Calculated properties

## α-quartz SiO2(0001) with 9.7 OH per nm², all in geminal Si(OH)2 pairs, etch step (*O)2Si(OH)2 + HF(g) + HF(g) → (*O)2SiF(OH) + HF(g) + H2O(g) (HF replacing OH, with a second HF as the proton's relay), 1.44 nm² surface cell
r2SCAN+rVV10 results
net Bader charge on the reacting Si atom at the saddle point: 3.36 e
net Bader charge on the reacting O atom at the saddle point: -1.43 e